DFT results

[DFT-r2SCAN] hexagonal VS in P6₃/mmc: crystal density = 4.40 g cm⁻³, energy relative to the most stable decomposition products = -95 meV/atom, E_coh = 5.13 eV per atom; vs lab value: density = 4.89 g/cm³ (hexagonal, theoretical density)
[r2SCAN+rVV10] orthorhombic LiGe₂Te₃ in Pnma: crystal density = 5.55 g cm⁻³, energy relative to the most stable decomposition products = 45 meV/atom, E_coh = 3.18 eV per atom, density of states at the Fermi level = 0.20 per eV per atom
[DFT-r2SCAN] ScFe2BC in Cmcm: crystal density = 5.55 g cm⁻³, energy relative to the most stable decomposition products = 75 meV/atom, E_coh = 5.78 eV per atom, density of states at the Fermi level = 0.34 per eV per atom
[DFT-r2SCAN] CuMg2IrO6 in P21/c: crystal density = 6.44 g cm⁻³, energy relative to the most stable decomposition products = 47 meV/atom, E_coh = 4.76 eV per atom, density of states at the Fermi level = 0.05 per eV per atom
[r2SCAN+U] cubic ZnMnFe₄O₈ in F4̄3m: crystal density = 5.12 g cm⁻³, energy relative to the most stable decomposition products = 0 meV/atom; vs lab value: Mn0.5Zn0.5Fe2O4 (alloy, spinel, Fd-3m): density = 5240.5 kg/m³ (powder, nanostructure, X-ray density, nanocrystalline, nominal composition, secondary Fe2O3 phase present, X-ray diffraction)
[DFT-r2SCAN] orthorhombic Co₂Ge in Pnma, no spin: crystal density = 9.49 g cm⁻³, E_coh = 4.37 eV per atom, density of states at the Fermi level = 1.116 per eV per atom; vs lab value: Co2Ge (hexagonal, P63/mmc): density = 8.91 g/cm³ (theoretical)
[DFT-r2SCAN] orthorhombic ScGe in Cmcm: crystal density = 5.12 g cm⁻³, energy relative to the most stable decomposition products = -40 meV/atom, E_coh = 4.84 eV per atom, density of states at the Fermi level = 0.47 per eV per atom
[DFT-r2SCAN] Ti3Ni2Zn3 in P4/mmm: crystal density = 6.73 g cm⁻³, energy relative to the most stable decomposition products = 102 meV/atom, E_coh = 3.73 eV per atom, density of states at the Fermi level = 0.62 per eV per atom